Calculations on a TiN(100)/FeAs2(101) stack with r²SCAN+rVV10 (remark: this method failed a lab check: work of separation) yield a work of separation of 1.66 J/m².